ZnCo2O4 in Fd-3m, temperature: 300, grain: 1000; r2SCAN meta-GGA; maximum directional lattice thermal conductivity at 300 K from the Boltzmann transport equation with r2SCAN 57.82 W/m-K; average lattice thermal conductivity κ_L at 300 K without isotope scattering (Boltzmann transport equation, r2SCAN) 60.12 W/m-K; four-phonon contribution to the total scattering rate of heat-carrying phonons at 300 K (BTE, r2SCAN) 4.0 %; phonon mean-free-path at a normalised accumulated thermal conductivity of 0.5 at 300 K (Peierls–Boltzmann equation, r²SCAN) 217.7 nm; lattice thermal conductivity along the a axis at 300 K from the Boltzmann transport equation with r2SCAN 57.82 W/m-K; κ_lat,b (300 K, BTE, r2SCAN) 57.82 W/m-K
rhombohedral Sn6Co4Te3S3 in R3; r2SCAN meta-GGA; maximum directional lattice thermal conductivity at 300 K from the Boltzmann transport equation with r2SCAN 2.87 W/m-K
cubic Mg3ZnO4 (magnesium zinc oxide) in Pm-3m, temperature: 300, grain: 20; r2SCAN meta-GGA; maximum directional lattice thermal conductivity at 300 K from the Boltzmann transport equation with r2SCAN 23.00 W/m-K; average lattice thermal conductivity κ_L at 300 K without isotope scattering (Boltzmann transport equation, r2SCAN) 23.87 W/m-K; four-phonon contribution to the total scattering rate of heat-carrying phonons at 300 K (BTE, r2SCAN) 8.9 %; phonon mean-free-path at a normalised accumulated thermal conductivity of 0.5 at 300 K (Peierls–Boltzmann equation, r²SCAN) 146.8 nm; lattice thermal conductivity along the a axis at 300 K from the Boltzmann transport equation with r2SCAN 23.00 W/m-K; κ_lat,b (300 K, BTE, r2SCAN) 23.00 W/m-K
rhombohedral AlRhO3 (aluminum rhodium oxide) in R3m, temperature: 300; r2SCAN meta-GGA; maximum directional lattice thermal conductivity at 300 K from the Boltzmann transport equation with r2SCAN 111.93 W/m-K; average lattice thermal conductivity κ_L at 300 K without isotope scattering (Boltzmann transport equation, r2SCAN) 90.58 W/m-K; four-phonon contribution to the total scattering rate of heat-carrying phonons at 300 K (BTE, r2SCAN) 1.9 %; phonon mean-free-path at a normalised accumulated thermal conductivity of 0.5 at 300 K (Peierls–Boltzmann equation, r²SCAN) 116.8 nm; lattice thermal conductivity along the a axis at 300 K from the Boltzmann transport equation with r2SCAN 111.93 W/m-K; κ_lat,b (300 K, BTE, r2SCAN) 111.93 W/m-K
In2AsP in Pmn21; r2SCAN meta-GGA; maximum directional lattice thermal conductivity at 300 K from the Boltzmann transport equation with r2SCAN 36.26 W/m-K
monoclinic Al2AgSi2As5 in P2_1, temperature: 300, grain: 50; r2SCAN meta-GGA; maximum directional lattice thermal conductivity at 300 K from the Boltzmann transport equation with r2SCAN 10.14 W/m-K; average lattice thermal conductivity κ_L at 300 K without isotope scattering (Boltzmann transport equation, r2SCAN) 8.49 W/m-K; four-phonon contribution to the total scattering rate of heat-carrying phonons at 300 K (BTE, r2SCAN) 10.3 %; phonon mean-free-path at a normalised accumulated thermal conductivity of 0.5 at 300 K (Peierls–Boltzmann equation, r²SCAN) 300.1 nm; lattice thermal conductivity along the a axis at 300 K from the Boltzmann transport equation with r2SCAN 7.46 W/m-K; κ_lat,b (300 K, BTE, r2SCAN) 10.14 W/m-K
Li2BeSiO4 in C2221; r2SCAN meta-GGA; maximum directional lattice thermal conductivity at 300 K from the Boltzmann transport equation with r2SCAN 17.11 W/m-K
rhombohedral Al2Si5C5N2 in R3m, temperature: 300, grain: 20; r2SCAN meta-GGA; maximum directional lattice thermal conductivity at 300 K from the Boltzmann transport equation with r2SCAN 274.90 W/m-K; average lattice thermal conductivity κ_L at 300 K without isotope scattering (Boltzmann transport equation, r2SCAN) 262.02 W/m-K; four-phonon contribution to the total scattering rate of heat-carrying phonons at 300 K (BTE, r2SCAN) 1.4 %; phonon mean-free-path at a normalised accumulated thermal conductivity of 0.5 at 300 K (Peierls–Boltzmann equation, r²SCAN) 220.9 nm; lattice thermal conductivity along the a axis at 300 K from the Boltzmann transport equation with r2SCAN 274.90 W/m-K; κ_lat,b (300 K, BTE, r2SCAN) 274.90 W/m-K
calcite LuBO3; r2SCAN meta-GGA; maximum directional lattice thermal conductivity at 300 K from the Boltzmann transport equation with r2SCAN 9.40 W/m-K
monoclinic Re2CrCaNa2B9P15 in Cm, temperature: 300; r2SCAN meta-GGA; maximum directional lattice thermal conductivity at 300 K from the Boltzmann transport equation with r2SCAN 24.62 W/m-K; average lattice thermal conductivity κ_L at 300 K without isotope scattering (Boltzmann transport equation, r2SCAN) 18.09 W/m-K; four-phonon contribution to the total scattering rate of heat-carrying phonons at 300 K (BTE, r2SCAN) 4.3 %; phonon mean-free-path at a normalised accumulated thermal conductivity of 0.5 at 300 K (Peierls–Boltzmann equation, r²SCAN) 95.0 nm; lattice thermal conductivity along the a axis at 300 K from the Boltzmann transport equation with r2SCAN 24.62 W/m-K; κ_lat,b (300 K, BTE, r2SCAN) 24.04 W/m-K
monoclinic ScGeSbTe4 in P2_1/m; r²SCAN+rVV10; maximum directional lattice thermal conductivity at 300 K from the Boltzmann transport equation with r2SCAN 3.41 W/m-K
triclinic InCsSi7Te12 in P1; r2SCAN meta-GGA; maximum directional lattice thermal conductivity at 300 K from the Boltzmann transport equation with r2SCAN 0.17 W/m-K
ZrW2O8 in C2/c, temperature: 300; r²SCAN+rVV10; maximum directional lattice thermal conductivity at 300 K from the Boltzmann transport equation with r2SCAN 10.25 W/m-K; average lattice thermal conductivity κ_L at 300 K without isotope scattering (Boltzmann transport equation, r2SCAN) 6.63 W/m-K; four-phonon contribution to the total scattering rate of heat-carrying phonons at 300 K (BTE, r2SCAN) 9.0 %; phonon mean-free-path at a normalised accumulated thermal conductivity of 0.5 at 300 K (Peierls–Boltzmann equation, r²SCAN) 51.4 nm; lattice thermal conductivity along the a axis at 300 K from the Boltzmann transport equation with r2SCAN 2.87 W/m-K; κ_lat,b (300 K, BTE, r2SCAN) 7.43 W/m-K [observed: ZrW2O8 (P213): thermal conductivity = 0.8 W/(m K) (298 K)]
kyanite-type Al2GeO5, temperature: 300; r2SCAN meta-GGA; maximum directional lattice thermal conductivity at 300 K from the Boltzmann transport equation with r2SCAN 24.37 W/m-K; average lattice thermal conductivity κ_L at 300 K without isotope scattering (Boltzmann transport equation, r2SCAN) 21.96 W/m-K; four-phonon contribution to the total scattering rate of heat-carrying phonons at 300 K (BTE, r2SCAN) 1.7 %; phonon mean-free-path at a normalised accumulated thermal conductivity of 0.5 at 300 K (Peierls–Boltzmann equation, r²SCAN) 125.0 nm; lattice thermal conductivity along the a axis at 300 K from the Boltzmann transport equation with r2SCAN 22.63 W/m-K; κ_lat,b (300 K, BTE, r2SCAN) 19.61 W/m-K
In2SbP in I-42d, temperature: 300; r2SCAN meta-GGA; maximum directional lattice thermal conductivity at 300 K from the Boltzmann transport equation with r2SCAN 14.08 W/m-K; average lattice thermal conductivity κ_L at 300 K without isotope scattering (Boltzmann transport equation, r2SCAN) 13.91 W/m-K; r2SCAN four-phonon scattering fraction for heat-carrying modes at 300 K 15 %; phonon mean-free-path at a normalised accumulated thermal conductivity of 0.5 at 300 K (Peierls–Boltzmann equation, r²SCAN) 400.1 nm; lattice thermal conductivity along the a axis at 300 K from the Boltzmann transport equation with r2SCAN 14.08 W/m-K; κ_lat,b (300 K, BTE, r2SCAN) 14.08 W/m-K
orthorhombic HgZnTe2 (mercury zinc telluride) in Pna2_1; r2SCAN meta-GGA; maximum directional lattice thermal conductivity at 300 K from the Boltzmann transport equation with r2SCAN 1.04 W/m-K
tetragonal Ga2Te5 (gallium telluride) in I4/m, temperature: 300; r²SCAN+rVV10; maximum directional lattice thermal conductivity at 300 K from the Boltzmann transport equation with r2SCAN 4.23 W/m-K; average lattice thermal conductivity κ_L at 300 K without isotope scattering (Boltzmann transport equation, r2SCAN) 3.16 W/m-K; four-phonon contribution to the total scattering rate of heat-carrying phonons at 300 K (BTE, r2SCAN) 7.4 %; phonon mean-free-path at a normalised accumulated thermal conductivity of 0.5 at 300 K (Peierls–Boltzmann equation, r²SCAN) 55.1 nm; lattice thermal conductivity along the a axis at 300 K from the Boltzmann transport equation with r2SCAN 2.54 W/m-K; κ_lat,b (300 K, BTE, r2SCAN) 2.54 W/m-K
chalcopyrite ZnSiP2, temperature: 300; r2SCAN meta-GGA; maximum directional lattice thermal conductivity at 300 K from the Boltzmann transport equation with r2SCAN 27.95 W/m-K; average lattice thermal conductivity κ_L at 300 K without isotope scattering (Boltzmann transport equation, r2SCAN) 28.66 W/m-K; four-phonon contribution to the total scattering rate of heat-carrying phonons at 300 K (BTE, r2SCAN) 5.9 %; phonon mean-free-path at a normalised accumulated thermal conductivity of 0.5 at 300 K (Peierls–Boltzmann equation, r²SCAN) 516.4 nm; lattice thermal conductivity along the a axis at 300 K from the Boltzmann transport equation with r2SCAN 27.57 W/m-K; κ_lat,b (300 K, BTE, r2SCAN) 27.57 W/m-K
rutile MnF2, temperature: 300; r2SCAN meta-GGA (remark: without scattering by spins); maximum directional lattice thermal conductivity at 300 K from the Boltzmann transport equation with r2SCAN 8.35 W/m-K; average lattice thermal conductivity κ_L at 300 K without isotope scattering (Boltzmann transport equation, r2SCAN) 6.73 W/m-K; lattice thermal conductivity along the a axis at 300 K from the Boltzmann transport equation with r2SCAN 5.91 W/m-K; κ_lat,b (300 K, BTE, r2SCAN) 5.91 W/m-K; c-axis lattice thermal conductivity at 300 K from the Boltzmann transport equation with r2SCAN 8.35 W/m-K [observed: thermal conductivity = 7.7 W/(m K) (single crystal, along a, 300 K)]
ZnCoS2 in I-42d, temperature: 300; r2SCAN meta-GGA (remark: without scattering by spins); maximum directional lattice thermal conductivity at 300 K from the Boltzmann transport equation with r2SCAN 36.58 W/m-K; average lattice thermal conductivity κ_L at 300 K without isotope scattering (Boltzmann transport equation, r2SCAN) 38.10 W/m-K; lattice thermal conductivity along the a axis at 300 K from the Boltzmann transport equation with r2SCAN 35.06 W/m-K; κ_lat,b (300 K, BTE, r2SCAN) 35.06 W/m-K; c-axis lattice thermal conductivity at 300 K from the Boltzmann transport equation with r2SCAN 36.58 W/m-K
rhombohedral V6Ti4TlCsO24 in R-3, temperature: 300; r2SCAN meta-GGA; maximum directional lattice thermal conductivity at 300 K from the Boltzmann transport equation with r2SCAN 1.30 W/m-K; average lattice thermal conductivity κ_L at 300 K without isotope scattering (Boltzmann transport equation, r2SCAN) 1.26 W/m-K; four-phonon contribution to the total scattering rate of heat-carrying phonons at 300 K (BTE, r2SCAN) 23.9 %; phonon mean-free-path at a normalised accumulated thermal conductivity of 0.5 at 300 K (Peierls–Boltzmann equation, r²SCAN) 0.9 nm; lattice thermal conductivity along the a axis at 300 K from the Boltzmann transport equation with r2SCAN 1.23 W/m-K; κ_lat,b (300 K, BTE, r2SCAN) 1.23 W/m-K
ZnBeO2 in I-42d, temperature: 300, grain: 20; r2SCAN meta-GGA; maximum directional lattice thermal conductivity at 300 K from the Boltzmann transport equation with r2SCAN 28.20 W/m-K; average lattice thermal conductivity κ_L at 300 K without isotope scattering (Boltzmann transport equation, r2SCAN) 28.18 W/m-K; four-phonon contribution to the total scattering rate of heat-carrying phonons at 300 K (BTE, r2SCAN) 4.2 %; phonon mean-free-path at a normalised accumulated thermal conductivity of 0.5 at 300 K (Peierls–Boltzmann equation, r²SCAN) 155.4 nm; lattice thermal conductivity along the a axis at 300 K from the Boltzmann transport equation with r2SCAN 28.20 W/m-K; κ_lat,b (300 K, BTE, r2SCAN) 28.20 W/m-K
cubic ZnSc2O4 (zinc scandium oxide) in Fd-3m, temperature: 300; r2SCAN meta-GGA; maximum directional lattice thermal conductivity at 300 K from the Boltzmann transport equation with r2SCAN 15.17 W/m-K; average lattice thermal conductivity κ_L at 300 K without isotope scattering (Boltzmann transport equation, r2SCAN) 15.36 W/m-K; four-phonon contribution to the total scattering rate of heat-carrying phonons at 300 K (BTE, r2SCAN) 5.9 %; phonon mean-free-path at a normalised accumulated thermal conductivity of 0.5 at 300 K (Peierls–Boltzmann equation, r²SCAN) 94.9 nm; lattice thermal conductivity along the a axis at 300 K from the Boltzmann transport equation with r2SCAN 15.17 W/m-K; κ_lat,b (300 K, BTE, r2SCAN) 15.17 W/m-K
orthorhombic DyCsSb2Te5 in Pnma; r²SCAN+rVV10; maximum directional lattice thermal conductivity at 300 K from the Boltzmann transport equation with r2SCAN 1.13 W/m-K
tetragonal GaAl4As5 (gallium aluminum arsenide) in I-4, temperature: 300; r2SCAN meta-GGA; maximum directional lattice thermal conductivity at 300 K from the Boltzmann transport equation with r2SCAN 46.73 W/m-K; average lattice thermal conductivity κ_L at 300 K without isotope scattering (Boltzmann transport equation, r2SCAN) 46.63 W/m-K; four-phonon contribution to the total scattering rate of heat-carrying phonons at 300 K (BTE, r2SCAN) 10.0 %; phonon mean-free-path at a normalised accumulated thermal conductivity of 0.5 at 300 K (Peierls–Boltzmann equation, r²SCAN) 404.3 nm; lattice thermal conductivity along the a axis at 300 K from the Boltzmann transport equation with r2SCAN 46.73 W/m-K; κ_lat,b (300 K, BTE, r2SCAN) 46.73 W/m-K
rhombohedral Mo3W4Te6S8 in R3; r²SCAN+rVV10; maximum directional lattice thermal conductivity at 300 K from the Boltzmann transport equation with r2SCAN 23.57 W/m-K
Zn2SeS in P-4m2, temperature: 300; r2SCAN meta-GGA; maximum directional lattice thermal conductivity at 300 K from the Boltzmann transport equation with r2SCAN 19.79 W/m-K; average lattice thermal conductivity κ_L at 300 K without isotope scattering (Boltzmann transport equation, r2SCAN) 19.85 W/m-K; four-phonon contribution to the total scattering rate of heat-carrying phonons at 300 K (BTE, r2SCAN) 13.9 %; phonon mean-free-path at a normalised accumulated thermal conductivity of 0.5 at 300 K (Peierls–Boltzmann equation, r²SCAN) 276.3 nm; lattice thermal conductivity along the a axis at 300 K from the Boltzmann transport equation with r2SCAN 19.79 W/m-K; κ_lat,b (300 K, BTE, r2SCAN) 19.79 W/m-K
tetragonal Cd3Be11Te14 (cadmium beryllium telluride) in P-4m2, temperature: 300; r²SCAN+rVV10; maximum directional lattice thermal conductivity at 300 K from the Boltzmann transport equation with r2SCAN 13.13 W/m-K; average lattice thermal conductivity κ_L at 300 K without isotope scattering (Boltzmann transport equation, r2SCAN) 11.96 W/m-K; four-phonon contribution to the total scattering rate of heat-carrying phonons at 300 K (BTE, r2SCAN) 11.0 %; phonon mean-free-path at a normalised accumulated thermal conductivity of 0.5 at 300 K (Peierls–Boltzmann equation, r²SCAN) 55.6 nm; lattice thermal conductivity along the a axis at 300 K from the Boltzmann transport equation with r2SCAN 13.13 W/m-K; κ_lat,b (300 K, BTE, r2SCAN) 13.13 W/m-K
trigonal AlSi2C2N in P3m1, temperature: 300, grain: 20; r2SCAN meta-GGA; maximum directional lattice thermal conductivity at 300 K from the Boltzmann transport equation with r2SCAN 290.42 W/m-K; average lattice thermal conductivity κ_L at 300 K without isotope scattering (Boltzmann transport equation, r2SCAN) 280.20 W/m-K; four-phonon contribution to the total scattering rate of heat-carrying phonons at 300 K (BTE, r2SCAN) 1.3 %; phonon mean-free-path at a normalised accumulated thermal conductivity of 0.5 at 300 K (Peierls–Boltzmann equation, r²SCAN) 274.2 nm; lattice thermal conductivity along the a axis at 300 K from the Boltzmann transport equation with r2SCAN 290.42 W/m-K; κ_lat,b (300 K, BTE, r2SCAN) 290.42 W/m-K
orthorhombic Cs2Se2S in Pmn2_1, temperature: 300; r2SCAN meta-GGA; maximum directional lattice thermal conductivity at 300 K from the Boltzmann transport equation with r2SCAN 0.44 W/m-K; average lattice thermal conductivity κ_L at 300 K without isotope scattering (Boltzmann transport equation, r2SCAN) 0.41 W/m-K; four-phonon contribution to the total scattering rate of heat-carrying phonons at 300 K (BTE, r2SCAN) 11.0 %; phonon mean-free-path at a normalised accumulated thermal conductivity of 0.5 at 300 K (Peierls–Boltzmann equation, r²SCAN) 13.7 nm; lattice thermal conductivity along the a axis at 300 K from the Boltzmann transport equation with r2SCAN 0.42 W/m-K; κ_lat,b (300 K, BTE, r2SCAN) 0.44 W/m-K
orthorhombic Th2BiLa2O3NTe in Pmm2, temperature: 300; r2SCAN meta-GGA; maximum directional lattice thermal conductivity at 300 K from the Boltzmann transport equation with r2SCAN 7.89 W/m-K; average lattice thermal conductivity κ_L at 300 K without isotope scattering (Boltzmann transport equation, r2SCAN) 5.96 W/m-K; four-phonon contribution to the total scattering rate of heat-carrying phonons at 300 K (BTE, r2SCAN) 10.0 %; phonon mean-free-path at a normalised accumulated thermal conductivity of 0.5 at 300 K (Peierls–Boltzmann equation, r²SCAN) 23.0 nm; lattice thermal conductivity along the a axis at 300 K from the Boltzmann transport equation with r2SCAN 7.86 W/m-K; κ_lat,b (300 K, BTE, r2SCAN) 7.89 W/m-K
Ag2InAlTe4 in I-4, temperature: 300; r2SCAN meta-GGA; maximum directional lattice thermal conductivity at 300 K from the Boltzmann transport equation with r2SCAN 1.62 W/m-K; average lattice thermal conductivity κ_L at 300 K without isotope scattering (Boltzmann transport equation, r2SCAN) 1.61 W/m-K; four-phonon contribution to the total scattering rate of heat-carrying phonons at 300 K (BTE, r2SCAN) 25.1 %; phonon mean-free-path at a normalised accumulated thermal conductivity of 0.5 at 300 K (Peierls–Boltzmann equation, r²SCAN) 106.8 nm; lattice thermal conductivity along the a axis at 300 K from the Boltzmann transport equation with r2SCAN 1.62 W/m-K; κ_lat,b (300 K, BTE, r2SCAN) 1.62 W/m-K